| Formula | Space group | Case | Theory | Remark | Result |
|---|---|---|---|---|---|
| tetragonal Cu2MnGeS4 | I-42m, No. 121 | biaxial ε_∥ = +2%, (001) plane | DFT (r2SCAN) | - | out-of-plane strain normal to (001) -2.559 % |
| 1T-PtSe2 | P-3m1, No. 164 | - | SCAN | - | electronic DOS in a window of about ±0.2 eV centered on the Fermi energy 0.108 states/eV per atom |
| trigonal Cr2MoSe4Te2 | P3m1, No. 156 | external pressure of 3 GPa | BEEF-vdW | not the ground state; doubtful | atomic volume 21.1 A^3/atom |
| orthorhombic RbHg2ScTe4 | I222, No. 23 | - | DSH | - | calculated E_gap 2.37 eV |